We ran ωB97M-V//r2SCAN+rVV10 on (cyclopentadienyl)trimethoxohafnium adsorbed on amorphous SiO$_2$ surface with an OH density of 4.1 nm⁻² (1.45 nm² supercell) (remark: not checked against measurements; one patch of a glass that a learned potential made; the slab has a lower form) and found that its adsorption energy of the intact molecule, negative when bound is -1.44 eV.